DFT results

## Be2Ru (P63/mmc)
r²SCAN results
resistivity at 300 K: 41.8 μΩ cm